First-principles data

KAuH3 (I4/mmm, no. 139); DFT-HSE06; computed bandgap energy: 2.82 eV
InAl7N5P3 (Pm, no. 6); GW (G0W0@HSE06); computed bandgap energy: 1.64 eV
LiBaAs (P-6m2, no. 187); M11-L; computed bandgap energy: 0.94 eV
MgZrIn6 (P4/mmm, no. 123); DFT-r2SCAN; computed bandgap energy: 0.00 eV
Hf3Mo2Pd (P4/mmm, no. 123), at the lattice parameters of Nb3Mo2Pd; PBEsol+DMFT; computed bandgap energy: 0.00 eV
Sc2MgSi2 (P4/mbm, no. 127), at the lattice parameters of Sc2AlSi2; DFT-PBEsol; computed bandgap energy: 0.00 eV
orthorhombic CsPbBr3 (Pnma, no. 62), +1.2% [100] uniaxial strain; DFT-HSE06; computed bandgap energy: 3.74 eV
SrO (P42/mnm), on the lattice of BaO; DFT-r2SCAN; computed bandgap energy: 2.42 eV [experiment: unstrained SrO (Fm-3m): band gap = 5.8 eV]